Calculated properties

r²SCAN + T-matrix and Boltzmann transport run on monoclinic HfO₂ in P2₁/c, monoclinic, tungsten replacing hafnium (W_{Hf}), charge state +2, free-carrier scattering neglected, directionally averaged (remark: this method missed its lab check on dopants that give free carriers; the defect's scattering is probably a little low; the change in the bonds probably reaches beyond the atoms calculated; the host's anharmonic force constants fit less well than usual) finished: κ_lat(300 K) at a defect concentration of 1×10¹⁷ cm⁻³ = 13.0 W/mK, lattice thermal conductivity at 300 K for a defect concentration of 1 × 10¹⁸ cm⁻³ = 13.0 W/mK, κ_lat(300 K) at a defect concentration of 1×10¹⁹ cm⁻³ = 12.9 W/mK, lattice thermal conductivity (LTC) with 1 × 10^20 defects/cm^3 at T = 300 K = 12.0 W/mK, phonon thermal conductivity at 300 K and a defect density of 1 × 10²¹ cm⁻³ = 8.34 W/mK